First-principles data

TaNbMoMn (P4mm), (110) surface, 11.0 Å thin film by DFT-PBEsol → surface energy 2.9 J/m²
Bi2InS4Cl (C2/m), (010) surface, 5.8 Å thin film by DFT-r2SCAN → surface energy 0.6 J/m²
Ru4Ir (R-3m), (10-11) surface, 4.6 Å thin film by DFT-PBEsol → surface energy 3.3 J/m²
TlIn4I5 (Immm), (100) surface, 7.2 Å film by MACE-MPA-0 (machine-learned potential) → surface energy 0.1 J/m²
La2CoNiO6 (R-3), (11-20) surface, 5.4 Å thin film by MACE-MPA-0 (machine-learned potential) → surface energy 0.8 J/m²
Pb4SnSSe4 (I4/m), (100) surface, 19.1 Å thin film by PET-OMat-S (machine-learned potential) → surface energy 0.2 J/m²
VWMoRu (F-43m), (110) surface, 8.7 Å film by SevenNet-l3i5 (machine-learned potential) → surface energy 2.3 J/m²
SrTiIr (P4/nmm), (100) surface, 8.6 Å thin film by DFT-r2SCAN → surface energy 1.2 J/m²
PbSnPo2 (R-3m), (10-10) surface, 8.0 Å thin film by optB88-vdW (remark: doubtful: it includes the strain energy of another functional's geometry) → surface energy 0.4 J/m²
θ-TaN (P-6m2), (11-20) surface, 7.3 Å film by DFT-PBEsol → surface energy 3.5 J/m²
Ag2HgGeSeTe3 (Cm), (010) surface, 4.4 Å thin film by DFT-PBEsol → surface energy 0.4 J/m²
Te (tellurium) (Pm-3m), (111) surface, 10.9 Å thin film by optB88-vdW (remark: doubtful: it includes the strain energy of another functional's geometry) → surface energy 0.4 J/m²
ScAgAs2 (P4/nmm), (100) surface, 9.6 Å thin film by HSEsol (remark: doubtful: it includes the strain energy of another functional's geometry) → surface energy 1.2 J/m²
MgLaSn (P4/nmm), (100) surface, 9.2 Å film by DFT-r2SCAN → surface energy 1.0 J/m²
Co2Pd3Ni2 (R3m), (11-20) surface, 6.5 Å film by DFT-PBEsol → surface energy 2.1 J/m²
UIrAl (P-62m), (10-10) surface, 17.7 Å film by DFT-r2SCAN (remark: doubtful: it includes the strain energy of another functional's geometry) → surface energy 1.7 J/m²